Pt2CoPdNi4Si4 [Pmm2] by PET-OMAD-S (machine-learned potential) => configurational energy (I4mm ordering taken as zero) -7.856 meV/atom
KRb3Li4Te4 [Amm2] by r2SCAN => configurational energy (I4mm ordering taken as zero) -0.022 meV/atom
Pt2Ni2AgRu3 [P1] by r2SCAN (remark: doubtful) => configurational energy (I4mm ordering taken as zero) -44.87 meV/atom
NbMoCo [P2/m] by vdW-DF3-opt1 (remark: doubtful: it includes the strain energy of another functional's geometry) => configurational energy (I4mm ordering taken as zero) 65.94 meV/atom
Hf4Ag3PdCu4 [Cmmm] by HSE06 (remark: doubtful: it includes the strain energy of another functional's geometry) => configurational energy (I4mm ordering taken as zero) 1.109 meV/atom
VWMoPd [P4mm], P4mm order with 29% unlike pairs by r²SCAN+SOC (remark: doubtful: it includes the strain energy of another functional's geometry) => configurational energy (I4mm ordering taken as zero) -22.10 meV/atom